Computed values

HfTa$_{2}$NbC$_{4}$ (I4/mmm) / r2SCAN / mean density of states in a window of roughly ±0.2 eV centred on E$_{F}$: 0.285 states/eV per atom
Fe$_{2}$Pt$_{3}$CoNi$_{2}$ (Pmm2) / SCAN / mean density of states in a window of roughly ±0.2 eV centred on E$_{F}$: 0.407 states/eV per atom / spin polarization around the Fermi energy: -25.05 % / maximum spin magnetic moment on a single atom: 3.349 μ_B
ZrTaSi$_{2}$ (P4/mmm) / PBEsol / mean density of states in a window of roughly ±0.2 eV centred on E$_{F}$: 0.535 states/eV per atom / avg. Fermi velocity v$_{F}$: 4.452 10⁵ m/s / G$_{H}$: 59.10 GPa / aggregate Young's modulus Y (VRH): 156.0 GPa / c$_{11}$: 219.0 GPa / c$_{12}$: 170.3 GPa
RhCo (P3m1), -1.2% biaxial strain in the (0001) plane / PBEsol / mean density of states in a window of roughly ±0.2 eV centred on E$_{F}$: 1.219 states/eV per atom / avg. Fermi velocity v$_{F}$: 3.112 10⁵ m/s / spin polarization around the Fermi energy: -9.63 % / maximum spin magnetic moment on a single atom: 1.625 μ_B / E$_{strain}$: 6.447 meV per atom / average in-plane stress (σ$_{xx}$ + σ$_{yy}$)/2 (tensile > 0): -7.157 GPa
NbSSe, sheet, -0.5% biaxial strain in its plane / PBE / mean density of states in a window of roughly ±0.2 eV centred on E$_{F}$: 0.921 states/eV per atom / E$_{strain}$: 0.770 meV per atom / mean normal membrane stress (tension positive): -0.671 N/m
Ru$_{7}$Ag$_{3}$ (P-6m2), on the lattice of Ru7Rh3 / LDA / mean density of states in a window of roughly ±0.2 eV centred on E$_{F}$: 0.626 states/eV per atom
nickel, -2.25% uniaxial strain along [110] / PBEsol / mean density of states in a window of roughly ±0.2 eV centred on E$_{F}$: 1.607 states/eV per atom / avg. Fermi velocity v$_{F}$: 2.936 10⁵ m/s / spin polarization around the Fermi energy: -79.08 % / maximum spin magnetic moment on a single atom: 0.687 μ_B / E$_{strain}$: 5.589 meV per atom / axial stress under uniaxial loading (tensile positive): -7.734 GPa; vs lab value: unstrained Ni (fcc, Fm-3m): ordered moment = 0.6 μB (for Ni, 0 K, neutron diffraction)
mercurous fluoride (P6$_{3}$mc) / r2SCAN / mean density of states in a window of roughly ±0.2 eV centred on E$_{F}$: 0.265 states/eV per atom / avg. Fermi velocity v$_{F}$: 7.439 10⁵ m/s
TiNb$_{2}$CN$_{2}$ (I4mm), +0.8% uniaxial strain along [001] / PBE / mean density of states in a window of roughly ±0.2 eV centred on E$_{F}$: 0.412 states/eV per atom / E$_{strain}$: 1.091 meV per atom / axial stress under uniaxial loading (tensile positive): 4.055 GPa
Fe$_{5}$Co$_{3}$Ni$_{2}$ (Cmmm), +2% biaxial strain in the (001) plane / r2SCAN / mean density of states in a window of roughly ±0.2 eV centred on E$_{F}$: 0.767 states/eV per atom / spin polarization around the Fermi energy: -69.02 % / maximum spin magnetic moment on a single atom: 2.892 μ_B
titanium (Fm-3m) / r2SCAN / mean density of states in a window of roughly ±0.2 eV centred on E$_{F}$: 1.552 states/eV per atom / avg. Fermi velocity v$_{F}$: 3.514 10⁵ m/s / G$_{H}$: 38.83 GPa / aggregate Young's modulus Y (VRH): 104.5 GPa / c$_{11}$: 135.6 GPa / c$_{12}$: 101.8 GPa; vs lab value: Ti (P63/mmc): shear modulus = 43.8 GPa (293 K), Young's modulus = 107 GPa (in tension)
Sn3SiGe4 (P3m1), +1% uniaxial strain along [0001] / r²SCAN+rVV10 / mean density of states in a window of roughly ±0.2 eV centred on E$_{F}$: 0.168 states/eV per atom